First-principles data

Formula; Case; Functional; Remark; Ti 2p3/2 binding energy shift relative to the substrate peak [eV]
bare TiN (100) substrate; "surface Ti atom (bonded to H and 5 N; 0.1 Å above the adsorbate-free surface's top heavy atom) beside reacted HI (split into I (on Ti) and H (on Ti)), 0.86 nm⁻² coverage"; PBEsol ΔSCF on r2SCAN+rVV10 geometries; "its lab check passed, but had no case like this; other products may be lower"; 0.12